orthorhombic scandium indium manganese selenide (ScInMnSe3) (Cmcm, #63), (110) facet, 7.4 Å thick film; HSE06 (remark: not the ground state; doubtful: it includes the strain energy of another functional's geometry); surface energy: 0.36 J/m^2
Li2WO4-IV (C2/c), (001) surface, 12.5 Å film; HSE06; valence band maximum below the vacuum level: 8.28 eV
γ-MnO2 (C2/m, #12); MS0 (remark: not the ground state); magnetization M: 1.00 Bohr magnetons per atom
tetragonal intermetallic Ta2NbIr (P4_2/mmc, #131), neutral antisite Ta on the Ir sublattice, 32-atom supercell, elemental reference states; PET-OMat-S (machine-learned potential); ΔE_f: 1.94 eV
tetragonal potassium niobium chloride (K2NbCl6) (P4/mnc, #128), I-for-Cl substitution (1-fold site), 1 in every 24 substituted; r²SCAN; cell parameter a: 6.945 Å; unit-cell parameter c: 10.42 Å; average distance from the dopant site to its nearest neighbor: 2.784 Å; atomic volume change ΔΩ/Ω_0: 2.785 %
CuAsSe2 (Pnma), sheet, 1 layer; r²SCAN+D3(BJ); mean nearest-neighbour (NN) spacing: 2.344 Å; distance between the outermost atomic planes: 5.176 Å; cell parameter a: 3.762 Å; unit cell dimension b: 6.239 Å
tetragonal intermetallic La4RhPd (101) surface (P4/mcc, #124), 7.1 Å thick film; HSEsol; theoretical electronic band gap: 0.00 eV
orthorhombic Ga3Al3As2Sb4 (Pmm2, #25), neutral vacant Al site (next to 2 As and 2 Sb), 24-atom supercell, elemental reference states; optPBE-vdW (remark: doubtful: it includes the strain energy of another functional's geometry); ΔE_f: 2.13 eV
monoclinic iron chromium selenide (FeCr2Se4) (C2/m, #12); PBEsol; average volume per atom: 16.8 Å3/atom
monoclinic ordered Ba0.2Ca0.8Te (C2/m, #12); HSE06; average volume per atom: 34.7 Å3/atom
beta-Ti3Au (Pm-3n, #223), Ta-for-Au substitution, 1 in every 8 substituted; AM05 (remark: doubtful: it includes the strain energy of another functional's geometry); substitution energy E_sub: 2.13 eV
trigonal hafnium titanium gallium carbide (HfTiGaC) (P-3m1, #164), B-for-C substitution (next to 6 Ti), 1 in every 8 substituted; r²SCAN+D3(BJ)-ATM; substitution energy E_sub: 1.32 eV